First-principles data

| crystal | space group | functional | formation energy [eV/atom] |
|---|---|---|---|
| Cu(BF4)F | C2/c | r2SCAN+U | -2.57 |
| MoPd4Pt | P2/m | r2SCAN | -0.10 |
| CaZnGa3 | I4mm | r2SCAN | -0.42 |
| Au2InSn2 | P21/m | r2SCAN | -0.11 |
| NaLi2Np3Se6 | C2/m | r2SCAN | -1.76 |
| K4InPu3O12 | I4/mmm | r2SCAN | -2.48 |
| CaEuAl3O7 | P21 | r2SCAN | -3.29 |
| Sr2CuAu3Ge4 | P-4m2 | r2SCAN | -0.47 |